Computed values

| compound | space group | system | theory | remark | result |
|---|---|---|---|---|---|
| TiN(111) slab capped by a complete O plane in place of the next N plane, with one O–H bond per three capping O atoms | - | Mo atom (bonded to O and 4 Cl) of intact adsorbed MoOCl4, adsorbed at a surface density of 1.08 × 10¹⁴ per cm² | r²SCAN on r²SCAN+rVV10 geometries | an idealized termination; a bond of the surface opens | Bader effective charge of molybdenum in the ground state 1.79 e; QTAIM charge of Mo in the presence of the core hole, including the hole's charge 1.47 e; ground-state spin moment on the molybdenum atom 1.02 μ_B; spin moment on the molybdenum atom in the core-hole final state 1.70 μ_B; screening electrons gained by the adsorbate with the core hole (Bader count, which overstates charge transfer) 1.09 |
| uncovered (110) face of molybdenum | - | surface Mo atom (bonded to 10 Mo, and to O and C of the adsorbate; 0.1 Å above the adsorbate-free surface's top heavy atom; one of 3 alike) beside reacted tricarbonyl(2,3-dimethylbutadiene)ruthenium (split into C8H10O2Ru (on Mo) and CO (on Mo)), adsorbed at a surface density of 0.89 × 10¹⁴ per cm² | r²SCAN on r²SCAN+rVV10 geometries | other products may be lower | Bader effective charge of molybdenum in the ground state 0.31 e; QTAIM charge of Mo in the presence of the core hole, including the hole's charge -0.13 e; range (max − min) of Mo 3d5/2 shifts over like atoms in the initial-state approximation 0.34 eV |
| interstitial Mo in amorphous Ta4N | - | inserted into the largest voids, then relaxed, average over sites | r2SCAN | a learned potential made the glass | net Bader charge on Mo at the saddle point of the lowest-barrier jump -0.05 e; volume assigned to molybdenum by Bader partitioning at the transition state of the lowest-activation-energy hop 17.8 Å³; on-site magnetic moment of molybdenum at the saddle point of the lowest-activation-energy hop 0.0 μ_B; nearest-neighbour distance of Mo at the saddle point of the lowest-barrier hop 2.20 Å |
| interstitial Mo in amorphous Ta2O5 | - | charge state +1, averaged over the lowest-energy site in each cell | r2SCAN | a learned potential made the glass | QTAIM charge of Mo 1.49 e; net magnetic moment (spin) 1 μ_B |
| single Mo impurity in organosilicate low-k glass (SiCOH) with one methyl group for each three Si | - | in charge state 0, mean value across supercells | r2SCAN | the glass is a bond-switching model | Q_Bader(Mo) at the initial minimum of the migration path 0.99 e; net spin moment at the initial site of the migration path 4 μ_B; distance between Mo and the closest neighboring atom in the initial configuration for migration 1.72 Å; host strain energy at the start of the migration path 5.09 eV |
| Ta2N | P-31m | Mo on Ta's site | r2SCAN | - | q_Bader(Mo) 0.37 e; magnetic moment on the Mo atom 0.0 μ_B; Ω_rel -1.6 Å³; closest Mo-N contact 2.10 Å |
| one molybdenum atom on an unsupported 1T-phase HfS2 monolayer with one sulfur vacancy on the upper side | - | landing site for approach from below | r²SCAN+rVV10 | - | QTAIM charge of Mo 0.30 e; Hirshfeld-partitioned spin magnetization on Mo 1.46 μ_B; net magnetic moment (spin) 2 μ_B; shortest molybdenum–sulfur distance 2.33 Å; shortest molybdenum–hafnium distance 2.85 Å |
| interstitial Mo in amorphous Ru50Zr50 | - | inserted into the largest voids, then relaxed, average over sites | r2SCAN | a learned potential made the glass | Bader charge of Mo at rest -0.42 e; volume assigned to molybdenum at rest by Bader partitioning of the charge density 19.8 Å³; local magnetic moment of Mo in the relaxed position 0.0 μ_B; nearest-neighbour distance from Mo at its equilibrium position 2.47 Å |
| one molybdenum atom on an unsupported 1T-phase TiS2 monolayer with one sulfur vacancy on the upper side | - | landing site for approach from below | r²SCAN+rVV10 | - | QTAIM charge of Mo 0.61 e; shortest molybdenum–sulfur distance 2.26 Å; shortest molybdenum–titanium distance 2.73 Å |
| scandium trialuminide | Pm-3m, cubic | molybdenum incorporated on the aluminum sublattice (MoAl) | r2SCAN | - | q_Bader(Mo) -1.32 e; magnetic moment on the Mo atom 0.0 μ_B; Ω_rel 2.6 Å³; closest Mo-Al contact 2.79 Å; closest Mo-Sc contact 2.92 Å |
| (-111)-oriented monoclinic ZrO2 after surface hydroxylation (4.5 × 10¹⁴ OH/cm² in bridging sites) | - | Mo atom (bonded to 6 C) of intact adsorbed Mo(CO)6, adsorbed at a surface density of 0.75 × 10¹⁴ per cm² | r²SCAN on r²SCAN+rVV10 geometries | - | Bader effective charge of molybdenum in the ground state 1.40 e; QTAIM charge of Mo in the presence of the core hole, including the hole's charge 1.12 e; screening electrons gained by the adsorbate with the core hole (Bader count, which overstates charge transfer) 0.07 |
| molybdenite (molybdenum(IV) sulfide) | P63/mmc, hexagonal | complex formed by fluorine incorporated on the sulfur sublattice and nitrogen incorporated on the sulfur sublattice (FS–NS), polytype 2H, measured unit-cell dimensions, charge q = 0 | r2SCAN | - | average partial charge from Bader analysis of 3 molybdenum atoms 1.8 Å away from the defect center 1.47 e; average partial charge from Bader analysis of 6 sulfur atoms 3.4 Å away from the defect center -0.64 e; average partial charge from Bader analysis of 6 sulfur atoms 3.6 Å away from the defect center -0.62 e |
| extra Mo atom in phosphosilicate glass with one P to eight Si | - | in charge state +1, mean value across supercells | r2SCAN | the glass is a bond-switching model | Q_Bader(Mo) at the initial minimum of the migration path 1.64 e; net spin moment at the initial site of the migration path 3 μ_B; distance between Mo and the closest neighboring atom in the initial configuration for migration 1.91 Å; host strain energy at the start of the migration path 6.12 eV |
| Ti2AlC | P63/mmc | Mo migration by the vacancy mechanism, on Al's site, paired with a vacancy of Al | r2SCAN | - | net atomic charge of Mo from Bader analysis, lowest-energy state -1.44 e; Mo magnetic moment in the lowest-energy configuration 0.02 μ_B; relaxation volume in the lowest-energy state -3.2 Å³; shortest Mo–Ti interatomic distance in the most stable configuration 2.76 Å; shortest Mo–Al interatomic distance in the most stable configuration 2.79 Å |
| uncovered (111) face of copper | - | Mo atom (in MoO2; bonded to 2 O, and to 3 Cu of the surface) of the adsorbed product of the step MoO2Cl* → MoO2* + Cl* (earlier: MoO2Cl2 dissociates at its bond to Cl), adsorbed at a surface density of 1.14 × 10¹⁴ per cm² | r²SCAN on r²SCAN+rVV10 geometries | the product may have lower forms | Bader effective charge of molybdenum in the ground state 1.70 e; QTAIM charge of Mo in the presence of the core hole, including the hole's charge 1.25 e; ground-state spin moment on the molybdenum atom 0.67 μ_B; spin moment on the molybdenum atom in the core-hole final state 0.02 μ_B; screening electrons gained by the adsorbate with the core hole (Bader count, which overstates charge transfer) 1.22 |
| wolfram | Im-3m, cubic | molybdenum at a substitutional site (MoW) | r2SCAN | - | q_Bader(Mo) 0.17 e; magnetic moment on the Mo atom 0.0 μ_B; Ω_rel -0.2 Å³; closest Mo-W contact 2.74 Å |